DFT results

With r2SCAN with independent particles and HSE06's gap, we obtain for orthorhombic CaGe₂O₅ (gap: HSE06, wavelength: 589, thickness: 500) a spread of the absorption onset energy E_onset between polarisations of 0.12 eV, an abs. coeff. (589 nm) of 0.00 per μm, a theoretical maximum solar cell efficiency for a film 500 nm thick of 0.0 %, an IPA optical dielectric constant of 3.44 and an Abbe number Vd of 50.5.

Calculations on HgC₁₂F₂₃ (#2) (gap: HSE06, wavelength: 589, thickness: 500) with r2SCAN with independent particles and HSE06's gap yield a spread of the absorption onset energy E_onset between polarisations of 0.85 eV, an abs. coeff. (589 nm) of 0.00 per μm, a theoretical maximum solar cell efficiency for a film 500 nm thick of 0.0 %, an IPA optical dielectric constant of 2.25 and an Abbe number Vd of 41.5.

With r2SCAN+rVV10 with independent particles and HSE06's gap, we obtain for KTmZrSe₄ (#13) (gap: HSE06, wavelength: 589, thickness: 500) a spread of the absorption onset energy E_onset between polarisations of 0.18 eV, an abs. coeff. (589 nm) of 0.00 per μm, a theoretical maximum solar cell efficiency for a film 500 nm thick of 10.7 % and an IPA optical dielectric constant of 6.29.

With r2SCAN with independent particles and HSE06's gap, we obtain for strontium zinc oxide (SrZnO₂) (#62) (gap: HSE06, wavelength: 589, thickness: 500) a spread of the absorption onset energy E_onset between polarisations of 0.24 eV, an abs. coeff. (589 nm) of 0.00 per μm, a theoretical maximum solar cell efficiency for a film 500 nm thick of 0.1 %, an IPA optical dielectric constant of 3.60 and an Abbe number Vd of 30.3.

With r2SCAN with independent particles and HSE06's gap, we obtain for Li₈Ca₅MgSi₄N₁₂ (#10) (gap: HSE06, wavelength: 589, thickness: 500) a spread of the absorption onset energy E_onset between polarisations of 0.23 eV, an abs. coeff. (589 nm) of 0.00 per μm, a theoretical maximum solar cell efficiency for a film 500 nm thick of 0.0 %, an IPA optical dielectric constant of 4.28 and an Abbe number Vd of 27.0.